Computed values

At the r2SCAN+rVV10 level, C₁₄H₈CdN₄O₄ in P2₁/c shows a B/G of 2.70, a longitudinal wave velocity of 4.99 km/s, a S-wave velocity V_S of 2.48 km/s, an average elastic wave velocity v_m of 2.79 km/s, a Θ_D of 384 K and a minimum lattice contribution to the thermal conductivity of 1.2 W/m·K.
At the r2SCAN level, Sc₈IrAu₂ in C2/m shows a total magnetic moment per atom of 0.09 μB/atom.
According to r2SCAN+rVV10, TlReO2F4 in P-421m has a m_h* (ab plane) of 2.8 m_e and an effective mass of holes in the c direction of 43 m_e.
According to r2SCAN, NaBe₂GaCl₆ in C2/c has an electric field gradient V_zz at Na of 0.28 ×10²¹ V/m², an EFG asymmetry (Na) of 0.82, an absolute value of eQV_zz/h at the sodium nucleus of 0.709 MHz, a highest zero-field quadrupole resonance frequency of the Na nuclei of 0.392 MHz, an electric field gradient V_zz at Be of -0.27 ×10²¹ V/m² and an EFG asymmetry (Be) of 0.63.
At the r2SCAN level, MgNiIrAl in F-43m shows an elastic stiffness C11 of 207 GPa, an elastic stiffness C12 of 131 GPa and an elastic stiffness C44 of 112 GPa.
According to r2SCAN with spin–orbit coupling, MgIn₂Se₄ in P4̄2m has an E_g (r2SCAN+SOC) of 1.52 eV.
At the r2SCAN level, beta-BaZrF₆ shows a B/G of 2.37, a longitudinal wave velocity of 4.60 km/s, a S-wave velocity V_S of 2.39 km/s, an average elastic wave velocity v_m of 2.67 km/s, a Θ_D of 323 K and a minimum lattice contribution to the thermal conductivity of 0.86 W/m·K.
At the r2SCAN level, AlTa₄Se₈ in F4̄3m shows a ΔE_f of -0.93 eV/atom.
According to r2SCAN, PdPtIn₂ in Fm3̄m has a bulk modulus B of 148 GPa.
At the r2SCAN level, Nb₃NiAl₃Si₂ in P6̄2m shows a Si 3p electron count per atom (filled states) of 2.8 and a normalized first moment of the occupied Si 3p projected density of states about E_F of -4.25 eV.
At the r2SCAN level, HgRhTeO₆ in C2/c shows an effective density of states at the valence band edge at 300 K of 8.1e+19 per cm³, a VB1–VB2 splitting in the spin channel of the VBM of 0.05 eV and an E_VBM − E_VBM(opposite spin) of 0.25 eV.
At the r2SCAN level, ZnGa4Al4 in I4/mmm shows a volume per atom of 16.5 Å³/atom.